DFT results

P3̄m1 Ba₃MgNb₂O₉(112̄0) on top of P2₁/m HfS₃(001) was studied in r²SCAN+rVV10, where its ideal work of separation equals 0.33 J/m^2, its minimum atom–atom distance between film and substrate equals 2.76 Å and its interface dipole equals -0.10 eV.
Cmcm CrB(111) on top of F4̄3m ZnS(110) was studied in r²SCAN+rVV10 (remark: this method failed a lab check: work of separation), where its ideal work of separation equals 1.04 J/m^2.
Pnma NiSi(011) on C2/m GaTe(20-1) was studied in r²SCAN+rVV10 (remark: this method failed a lab check: work of separation), where its ideal work of separation equals 0.45 J/m^2.
F4̄3m CdSe(110) on top of Pnma SrH₂(011) was studied in r²SCAN+rVV10, where its ideal work of separation equals 1.18 J/m^2, its minimum atom–atom distance between film and substrate equals 1.88 Å and its interface dipole equals 1.65 eV.
Within r²SCAN+rVV10, I4/mmm Pt2Si(100) on P4/nmm NdSF(001) (remark: this method failed a lab check: work of separation) is found to have an ideal work of separation of 1.08 J/m^2.
Pbcn CaNb₂O₆(100) on top of R3̄m Ba₃As₂O₈(0001) was studied in r²SCAN+rVV10, where its ideal work of separation equals 1.42 J/m^2, its minimum atom–atom distance between film and substrate equals 2.28 Å and its interface dipole equals -0.84 eV.
P6₃mc CdS(112̄0) on top of P4̄m2 AlGaAs₂(100) [zincblende (110)] was studied in r²SCAN+rVV10, where its ideal work of separation equals 0.79 J/m^2, its minimum atom–atom distance between film and substrate equals 2.24 Å and its interface dipole equals -0.07 eV.
Fm-3m ThP(100) on P63/mmc InGaO3(11-20) was studied in r²SCAN+rVV10 (remark: this method failed a lab check: work of separation), where its ideal work of separation equals 2.50 J/m^2.
Fd-3m ZnAl2O4(100) on Fm-3m NiO(100) was studied in r²SCAN+rVV10, where its ideal work of separation equals 1.69 J/m^2, its minimum atom–atom distance between film and substrate equals 1.80 Å and its interface dipole equals 1.15 eV.
P4/nmm LiOH(001) on top of Fd3̄m Ge(100) was studied in r²SCAN+rVV10, where its ideal work of separation equals 0.20 J/m^2, its minimum atom–atom distance between film and substrate equals 2.59 Å and its interface dipole equals -0.61 eV.
Rh(111)/O-ended delafossite-type PtCoO₂(0001) was studied in r²SCAN+rVV10, where its ideal work of separation equals 3.15 J/m^2, its work of adhesion (lesser of the work of separation and twice the metal surface energy) equals 3.15 J/m^2, its equilibrium contact angle equals 80 ° and its interface spacing equals 1.99 Å.
R3̄m BaTiF₆(112̄0) on top of Fm3̄m LiBr(110) was studied in r²SCAN+rVV10, where its ideal work of separation equals 0.30 J/m^2, its minimum atom–atom distance between film and substrate equals 1.90 Å and its interface dipole equals -0.67 eV.